Calculated properties

Ta₂ZrSi₃C₆ [P3m1] | r2SCAN meta-GGA | density of states within about 0.4 eV of the Fermi level 0.296 states/eV per atom